First-principles data

| formula | symmetry | case | theory | remark | result |
|---|---|---|---|---|---|
| Zr2TiCN2 | P3m1 | Sn substituting for Zr (next to 3 C and 3 N), 1 in 8 | vdW-DF-cx | doubtful: it includes the strain energy of another functional's geometry | substitution energy 6.15 eV |
| Rh3AuZn4 | No. 47 | Al_{Zn} (next to 4 Au and 4 Rh), site fraction 1/16 | WC | - | density of states within about 0.4 eV of the Fermi level 0.324 states/eV per atom |
| VS2 | Cmce | sheet, 1 layer | PBEsol+DMFT | - | largest lasting moment of a d shell in the paramagnet 0.476 μB; largest instantaneous moment of a d shell 1.803 μB; mass enhancement of the quasiparticles 1.501 |
| Mg4Ag3Sn | No. 166 | - | PBEsol | - | density of states within about 0.4 eV of the Fermi level 0.280 states/eV per atom |